SCAN+rVV10 gives CTe<sub>2</sub> (Cmce) a relative energy E<sub>rel</sub> (reference: Pa-3 structure) of -15.71 meV per atom.

LDA predicts that CO<sub>2</sub> (Pbcn) has a relative energy E<sub>rel</sub> (reference: Pa-3 structure) of 15.18 meV per atom.

ωB97X predicts that fluorite-type SiO<sub>2</sub> (remark: doubtful: it includes the strain energy of another functional's geometry) has a relative energy E<sub>rel</sub> (reference: Pa-3 structure) of 830.6 meV per atom.